Computed values

AlN(10-10), with one OH on each top Al and one H on each top N, after adsorbing 6.5 HF per nm², 0.93 nm² surface cell; r2SCAN+rVV10 (remark: a rebuilt layer, which a real surface needn't reach; from a provisional projection; the starting surface has a lower form); H-N ICOHP (avg.), added H attached to 1 N -8.79 eV; average H–N ICOBI of added H atoms coordinated to 1 N 0.88